Computed values

ScSn3Si4 (space group Pm-3m), -0.75% (001) biaxial strain; DFT-PBE; DOS near EF (about ±0.2 eV): 0.606 states/eV per atom; elastic strain energy: 1.384 meV atom⁻¹; average in-plane normal stress (+ tensile, − compressive): -1.260 GPa
NiO, 2D form, uniaxial strain of +1.6% in the sheet plane, transverse to the shortest primitive vector, no Poisson relaxation; rigid-ion Morse (force field); elastic strain energy: 4.114 meV atom⁻¹; uniaxial membrane stress (negative in compression): 2.015 N/m